DFT results

crystal  space group  theory  result
Sn4Sb2TeSe  Fmm2  r²SCAN+rVV10  nearest neighbours (Sn–Se) 2.81 Å; nearest neighbours (Sn–Sb) 3.04 Å; nearest neighbours (Sn–Te) 3.05 Å
Hf6Ga2Al  P-62m  r2SCAN  nearest neighbours (Hf–Al) 2.74 Å; nearest neighbours (Hf–Ga) 2.77 Å
Ca3Ga2Sn2  C2/m  r2SCAN  nearest neighbours (Ga–Ga) 2.51 Å; nearest neighbours (Ga–Sn) 2.68 Å; nearest neighbours (Ca–Ga) 3.07 Å
Au5Si  Cm  r2SCAN  nearest neighbours (Au–Si) 2.49 Å; nearest neighbours (Au–Au) 2.88 Å